Crystal; Space group; Functional; Result
Sr₂Pd₃GaGe₄; P4̄m2; r²SCAN; "mean Bader charge (Sr) 1.40 e; mean Bader charge (Pd) -0.75 e; mean Bader charge (Ga) 0.13 e; mean Bader charge (Ge) -0.17 e"
Ca2MnGaO5; Pnma; r2SCAN+U; "mean Bader charge (Ca) 1.59 e; mean Bader charge (Mn) 1.80 e; mean Bader charge (Ga) 1.87 e; mean Bader charge (O) -1.37 e"
full-Heusler Ni₂HfSn; Fm3̄m; r²SCAN; "mean Bader charge (Ni) -0.72 e; mean Bader charge (Hf) 1.53 e; mean Bader charge (Sn) -0.09 e"
SrNb₂F₁₁; Ibam; r²SCAN; "mean Bader charge (Sr) 1.78 e; mean Bader charge (Nb) 2.98 e; mean Bader charge (F) -0.70 e"